Simulation summary

Calculations on TlCoF3 (space group Pm-3m) with r2SCAN+U (remark: may be too low, without LO-TO splitting) yield a highest phonon frequency of 485 cm-1.